Relaxed structures from a DFT study of Ge on La's site next to N on O's site in La2O3 (P-3m1); at a 4-fold site of O

They can include metastable forms, forms that only their symmetry keeps from distorting, and reference structures, such as a clean host or a free molecule. Many lattices were held, and may come from another functional. Learned potentials proposed many of the starting structures, and made any amorphous part.

A supercell with the defect (1 Ge, 27 La, 1 N and 41 O atoms), relaxed in r2SCAN:
70
Lattice="9.8381 -3.408 0 1.9676 -10.224 -6.127 -1.9676 10.224 -6.127" pbc="T T T"
La 1.934 -1.143 -10.839
La 0.007 2.278 -10.789
La 7.839 -4.545 -10.707
La 5.906 -1.158 -10.725
O 1.964 1.124 -10.175
O 3.898 -2.277 -10.095
O 5.951 1.169 -10.082
O 9.84 -5.722 -10.049
O 7.912 -2.26 -10.01
O 9.85 -8.007 -8.256
O 3.94 -4.516 -8.327
O 1.937 -1.129 -8.33
O 5.894 -1.122 -8.268
O 0.019 2.31 -8.281
O 3.925 2.276 -8.343
O 7.877 2.352 -8.303
O 5.45 -8.204 -8.174
O 7.813 -4.576 -8.214
La 9.82 -5.715 -7.663
La 3.912 -2.25 -7.672
La 7.873 -2.281 -7.659
La 1.967 1.133 -7.72
La 5.918 1.174 -7.685
La 0.005 4.615 -7.676
La 3.933 4.577 -7.695
La 7.822 -9.145 -7.616
La 5.808 -5.762 -7.611
La 2.039 -5.718 -7.613
O 9.973 -10.326 -6.215
O 7.745 -6.934 -6.231
O -0.002 0.044 -6.157
O 3.918 0.035 -6.159
O 1.984 3.458 -6.151
O 1.983 -3.389 -6.146
O 7.877 0.055 -6.089
O 5.83 3.396 -6.124
O 3.989 6.773 -6.061
O -0.027 6.867 -6.129
O 6.272 -10.347 -6.032
O 3.916 -6.457 -6.023
O 5.901 -3.35 -6.04
O 7.523 6.651 -6.004
La -0.02 2.323 -4.796
La 3.967 2.301 -4.781
La 5.908 -7.97 -4.695
La 7.855 -4.487 -4.652
La 1.962 -1.142 -4.714
La 9.853 -7.929 -4.615
La 3.949 -4.508 -4.61
La 5.909 -1.128 -4.618
La 7.868 2.257 -4.583
La 1.983 5.681 -4.629
O 1.961 1.189 -4.131
O 5.942 -5.681 -3.978
O 9.848 -5.654 -4.024
O 7.962 -2.202 -3.951
O 1.931 -5.66 -3.942
O 3.895 -2.172 -3.939
O 5.835 1.183 -3.907
O 3.884 4.434 -3.88
O 0.003 4.49 -3.928
O 7.865 -4.517 -2.25
Ge 1.964 1.062 -2.284
O 3.941 -4.468 -2.155
O 5.968 -1.174 -2.201
N 1.945 -0.718 -2.061
O 0.458 2.05 -2.065
La 9.848 -5.56 -1.522
La 7.972 -2.3 -1.49
La 3.926 -2.134 -1.513

A supercell with the defect (1 Ge, 27 La, 1 N and 41 O atoms), relaxed in HSE06:
70
Lattice="9.8381 -3.408 0 1.9676 -10.224 -6.127 -1.9676 10.224 -6.127" pbc="T T T"
La 1.913 -1.162 -10.814
La 0 2.293 -10.765
La 7.827 -4.545 -10.703
La 5.899 -1.169 -10.716
O 1.962 1.121 -10.187
O 3.89 -2.268 -10.084
O 5.957 1.165 -10.08
O 9.826 -5.735 -10.04
O 7.917 -2.262 -10.01
O 3.923 2.272 -8.358
O 9.85 -8.01 -8.254
O 3.949 -4.502 -8.327
O 1.921 -1.131 -8.331
O 5.894 -1.124 -8.267
O 0.019 2.319 -8.283
O 7.876 2.352 -8.3
O 7.805 -4.577 -8.212
La 9.807 -5.722 -7.671
La 7.877 -2.285 -7.667
La 3.906 -2.239 -7.678
La 1.965 1.133 -7.734
La 5.914 1.174 -7.692
La 0.012 4.626 -7.679
La 3.927 4.572 -7.703
La 7.82 -9.152 -7.622
La 5.801 -5.775 -7.619
La 2.049 -5.713 -7.614
O 7.714 -6.965 -6.252
O 10.021 -10.349 -6.22
O 9.818 -3.348 -6.163
O 3.903 0.046 -6.182
O 1.986 3.468 -6.16
O 6.312 -10.369 -6.056
O 1.98 -3.379 -6.141
O 7.886 0.057 -6.075
O 5.791 3.376 -6.128
O -0.03 6.893 -6.132
O 3.906 -6.418 -6.041
O 5.92 -3.33 -6.005
O 7.505 6.604 -6.02
O 3.98 6.753 -6.017
La -0.022 2.329 -4.797
La 3.97 2.297 -4.781
La 5.92 -7.971 -4.679
La 1.957 -1.144 -4.713
La 9.858 -7.924 -4.594
La 3.955 -4.501 -4.605
La 7.846 -4.469 -4.637
La 5.918 -1.138 -4.603
La 7.866 2.243 -4.564
La 1.995 5.684 -4.615
O 1.957 1.189 -4.148
O 5.94 -5.685 -3.98
O 9.837 -5.655 -4.034
O 1.933 -5.651 -3.931
O 3.893 -2.163 -3.945
O 7.973 -2.197 -3.939
O 5.834 1.178 -3.904
O 3.88 4.423 -3.871
O 0.007 4.495 -3.926
O 7.854 -4.515 -2.252
Ge 1.959 1.06 -2.31
O 3.943 -4.461 -2.159
O 5.975 -1.188 -2.202
N 1.939 -0.717 -2.092
O 0.466 2.042 -2.077
O 3.469 2.007 -2.06
La 9.847 -5.549 -1.532
La 7.985 -2.3 -1.492
La 3.917 -2.118 -1.527

A supercell with the defect (1 Ge, 27 La, 1 N and 41 O atoms), relaxed in PBEsol:
70
Lattice="9.8381 -3.408 0 1.9676 -10.224 -6.127 -1.9676 10.224 -6.127" pbc="T T T"
La 1.907 -1.168 -10.813
La -0.002 2.299 -10.762
La 7.822 -4.545 -10.705
La 5.902 -1.17 -10.718
O 1.962 1.12 -10.185
O 3.888 -2.262 -10.083
O 5.954 1.165 -10.074
O 9.819 -5.733 -10.039
O 7.919 -2.261 -10.009
O 3.923 2.271 -8.363
O 9.852 -8.008 -8.26
O 3.949 -4.499 -8.33
O 1.916 -1.135 -8.34
O 5.896 -1.127 -8.268
O 0.019 2.321 -8.29
O 7.875 2.348 -8.303
O 5.457 -8.204 -8.194
O 7.802 -4.575 -8.215
La 9.802 -5.722 -7.669
La 7.882 -2.285 -7.664
La 3.902 -2.235 -7.679
La 1.966 1.13 -7.733
La 5.91 1.171 -7.689
La 0.013 4.625 -7.675
La 3.927 4.568 -7.701
La 7.822 -9.151 -7.623
La 5.801 -5.775 -7.619
La 2.048 -5.711 -7.613
O 10.021 -10.346 -6.215
O 7.717 -6.965 -6.249
O 9.819 -3.349 -6.167
O 3.894 0.044 -6.196
O 1.986 3.467 -6.161
O 6.326 -10.362 -6.065
O 1.98 -3.373 -6.137
O 7.895 0.054 -6.07
O 5.785 3.382 -6.138
O -0.039 6.887 -6.119
O 3.906 -6.41 -6.046
O 5.921 -3.33 -5.989
O 7.495 6.604 -6.029
O 3.978 6.762 -6.009
La -0.02 2.331 -4.798
La 3.969 2.299 -4.783
La 5.924 -7.971 -4.678
La 1.956 -1.146 -4.716
La 9.858 -7.923 -4.592
La 3.957 -4.495 -4.605
La 7.844 -4.469 -4.638
La 5.924 -1.141 -4.605
La 7.871 2.241 -4.568
La 1.993 5.688 -4.617
O 1.959 1.185 -4.16
O 5.939 -5.687 -3.975
O 9.838 -5.654 -4.022
O 1.937 -5.647 -3.928
O 3.894 -2.16 -3.938
O 7.973 -2.2 -3.938
O 5.838 1.175 -3.912
O 3.878 4.427 -3.874
O 0.011 4.498 -3.924
O 7.851 -4.513 -2.254
Ge 1.962 1.058 -2.304
O 3.944 -4.458 -2.157
O 5.978 -1.186 -2.207
N 1.94 -0.73 -2.085
O 0.452 2.055 -2.083
La 9.838 -5.555 -1.528
La 7.989 -2.298 -1.491
La 3.926 -2.119 -1.524

A supercell with the defect (1 Ge, 27 La, 1 N and 41 O atoms), relaxed in RPBE:
70
Lattice="9.8381 -3.408 0 1.9676 -10.224 -6.127 -1.9676 10.224 -6.127" pbc="T T T"
La 1.931 -1.143 -10.85
La 7.838 -4.544 -10.711
La 5.901 -1.158 -10.728
O 1.963 1.124 -10.193
O 9.838 -5.726 -10.056
O 3.894 -2.277 -10.096
O 5.951 1.17 -10.089
O 7.911 -2.256 -10.021
O 3.922 2.274 -8.351
O 9.854 -8.004 -8.256
O 3.946 -4.511 -8.32
O 1.934 -1.125 -8.335
O 5.893 -1.121 -8.269
O 0.02 2.313 -8.288
O 7.875 2.35 -8.3
O 7.814 -4.572 -8.217
O 5.467 -8.201 -8.146
La 9.82 -5.714 -7.666
La 7.875 -2.278 -7.664
La 3.908 -2.244 -7.672
La 1.966 1.134 -7.726
La 5.915 1.175 -7.688
La 0.007 4.616 -7.678
La 3.931 4.574 -7.696
La 7.833 -9.147 -7.611
La 5.814 -5.759 -7.61
La 2.04 -5.712 -7.609
O 9.971 -10.32 -6.221
O 7.754 -6.93 -6.234
O -0.005 0.049 -6.157
O 3.918 0.04 -6.163
O 1.985 3.46 -6.155
O 1.982 -3.38 -6.147
O 7.881 0.053 -6.087
O 5.822 3.389 -6.128
O 3.982 6.765 -6.055
O -0.025 6.859 -6.129
O 6.264 -10.35 -6.034
O 3.917 -6.46 -6.021
O 5.911 -3.342 -6.031
O 7.531 6.646 -6.008
La -0.02 2.324 -4.796
La 3.971 2.298 -4.78
La 5.907 -7.969 -4.704
La 1.976 -7.942 -4.67
La 7.855 -4.482 -4.652
La 1.962 -1.141 -4.709
La 9.851 -7.924 -4.616
La 3.952 -4.506 -4.613
La 5.913 -1.13 -4.617
La 7.872 2.253 -4.585
La 1.986 5.681 -4.629
O 1.962 1.191 -4.127
O 5.945 -5.681 -3.984
O 9.848 -5.651 -4.02
O 1.93 -5.657 -3.949
O 3.895 -2.169 -3.94
O 7.967 -2.199 -3.944
O 5.838 1.182 -3.905
O 3.887 4.43 -3.877
O 0.007 4.489 -3.924
Ge 1.966 1.056 -2.255
O 3.942 -4.469 -2.159
O 7.861 -4.517 -2.245
O 5.97 -1.178 -2.196
N 1.946 -0.739 -2.046
O 0.446 2.054 -2.035
La 9.845 -5.563 -1.52
La 7.971 -2.3 -1.485
La 3.926 -2.136 -1.513
